When defect complex of an oxygen vacancy and an added chlorine atom near the a-HfO2/a-In2O3 heterointerface (2.0 Å into the amorphous HfO2 from interface 1) is calculated with HISS (remark: one site in one model; a lower structure may be missing; includes a wider rearrangement of the stack; not checked against measurements), the passivation reaction energy (negative if exothermic) exchanging atoms with Cl2 molecules (Fermi level at mid-gap of amorphous In2O3) is -0.33 eV and the passivation reaction energy (negative if exothermic) from HCl, releasing 1/2 H2 (Fermi level at mid-gap of amorphous In2O3) is 0.69 eV. When the gas-phase dissociative electron attachment e⁻ + MoCl4(NH2) → MoCl4⁻ + NH2 is calculated with PBE0-D3(BJ)//ωB97X-D3(BJ) (remark: not checked against measurements), the thermochemical threshold energy at 0 K is -0.58 eV. We ran r2SCAN+rVV10 on Al/Co(0001) (single adatom, B step, triangular microfacet) and found that its energy at the step's foot relative to the terrace is -0.632 eV. We ran PBEsol on r2SCAN geometries on an extra Bi atom in amorphous WN (relaxed from the largest voids, mean over sites) (remark: the same calculation in r2SCAN missed its lab check; a learned potential made the glass; some hops end in hardly any well; other atoms move most in some hops; the glass settled further at some sites; single hops understate the barrier to diffusion) and found that its barrier of the easiest single hop is 2.69 eV and its solution energy at the easiest hop's saddle (against bulk Bi) is 4.22 eV. We ran ωB97M-V//r2SCAN+rVV10 on tetrakis(dimethylamido)hafnium adsorbed on a full inhibitor layer of benzotriazole (bound by benzotriazole + NH2* → C6H4N3* + NH3; 3.4 per nm²) on amorphous Si3N4 with 4.3×10¹⁴ cm⁻² NH2 and 4.3×10¹⁴ cm⁻² NH (1.16 nm² cell) (remark: not checked against measurements; one patch of a glass that a learned potential made; the slab has a lower form) and found that its molecular adsorption energy (negative if bound) is -0.85 eV. We ran HSE06 on r2SCAN geometries on an O atom (bonded to 2 In, 1 Ga and 1 Zn at 1.93 to 2.32 Å) in amorphous oxide with a metal composition of In:Ga:Zn = 1:2:1 (defect-free, quenched sample 3) (remark: such values missed their lab check; a learned potential made the glass) and found that its quadrupole coupling C_Q of ¹⁷O is 3.29 MHz. When the aqueous oxidation of the Si-H bond of Si(AsH2)(SiH3)(OH)-H (a cluster model of silicon with arsenic) by H2O2 (3 further explicit waters, etchant at 1 mol/L, multistep oxidation) is calculated with r2SCAN-D4/SMD//B3LYP-D4 (remark: this method missed its lab check; the change with temperature is unreliable), the log10 of the Eyring rate per bond in s⁻¹ (80 °C, 1 mol/L of etchant) is 0.9. When the reaction Co(acac)2(g) + Si2H6(g) → CoSi2(s) + CH3CHCHC(CH3)O(g) + CH3CCH(g) + HCHO(g) + CO(g) + 2 H2(g) + H2O(g) (acac: acetylacetonate) is calculated with optB88-vdW//rev-vdW-DF2 (remark: this method missed its lab check, putting depositions too far uphill), the electronic reaction energy is 2.41 eV, the reaction free energy with each gas at 1 bar (200 °C) is -1.34 eV, the reaction free energy with each gas at 1 bar (300 °C) is -2.07 eV and the reaction free energy with each gas at 1 bar (400 °C) is -2.79 eV. We ran PBE0-D3(BJ)//ωB97X-D3(BJ) on the gas-phase dissociative ionization e⁻ + AlH(OSiH3) → Al(OSiH3) + H⁺ + 2 e⁻ (remark: not checked against measurements) and found that its thermochemical threshold energy at 0 K is 15.11 eV. We ran r2SCAN+rVV10 on the reaction O-H* + BCl3 → O-BCl2* + HCl on methylated a-SiO2 (SiOCH model) with 2.8 Si-CH3 and 1.4 OH per nm² (1.45 nm² cell) (remark: not checked against measurements; one patch of a glass that a learned potential made; the slab may have a lower form) and found that its reaction energy (from the separated reactants to the adsorbed products) is -0.79 eV, its reaction energy (from the separated reactants to the separated products) is -0.67 eV and its desorption energy of the gaseous product is 0.13 eV. We ran rev-vdW-DF2 on the reaction CH3C(N)NC(CH2)CH2O* + O* → CH3C(N)NC(CH2)CHO* + OH* on the Cu(111) surface and found that its C-H distance in the transition state (breaking bond) is 1.33 Å, its H-O distance in the transition state (forming bond) is 1.31 Å, its magnitude of the transition state's imaginary frequency (rigid slab) is 1440 cm-1, its net Bader charge on the adsorbate in the transition state is -1.99 e and its zero-point correction to the forward barrier is -0.21 eV. We ran r2SCAN+rVV10 on one Ni atom on free-standing monolayer 1H-MoSe2 with O in place of one Se of the upper face (remark: this method missed its lab check) and found that its binding energy (at its deepest site, against the free atom, positive if bound) is 2.85 eV, its energy relative to bulk Ni (at its deepest site) is 2.00 eV and its energy relative to an adatom on the pristine sheet (at its deepest site) is -0.01 eV. When RuAl (Pm-3m) (in shear on (112) along [-1-11], other stresses relaxed) is calculated with r2SCAN, the distance between the Ru-Ru neighbours that the load stretches most (at 0% shear strain) is 2.981 Å, the distance between the Ru-Ru neighbours that the load stretches most (at 1.4% shear strain) is 3.003 Å, the distance between the Ru-Ru neighbours that the load stretches most (at 3.5% shear strain) is 3.038 Å, the distance between the Ru-Ru neighbours that the load stretches most (at 7% shear strain) is 3.098 Å, the distance between the Ru-Ru neighbours that the load stretches most (at 10.5% shear strain) is 3.160 Å and the distance between the Ru-Ru neighbours that the load stretches most (at 14% shear strain) is 3.224 Å. We ran r2SCAN with HSE06 band edges + a hydrogenic model with r2SCAN's band mass on lithium in an interstitial position in c-BN (in the growth that favours it most, with chemical potentials relative to the elements of -0.26 eV for Li) (remark: a lower state may be missing; not checked against measurements) and found that its formation energy with Fermi level at valence band top (charge 0) is 7.51 eV. When cleavage along the (0001) plane of Be (#194) (cut between atomic planes 1.78 Å apart) is calculated with r2SCAN+rVV10 on r2SCAN geometries (remark: not checked against measurements), the relaxed work of separation (both faces together, in the 1×1 cell) is 3.99 J/m², the rigid work of separation (both faces together, unrelaxed) is 4.04 J/m² and the peak traction (in rigid separation, estimated at r2SCAN's peak opening) is 39.4 GPa. We ran PBE0-D3(BJ) on gaseous AuCl(PMe3) and found that its Au-Cl distance (centre to ligand) is 2.263 Å, its Au-P distance (centre to ligand) is 2.222 Å, its intrinsic atomic orbital charge on the central Au is 0.29 e and its Bader charge on the central Au is 0.06 e.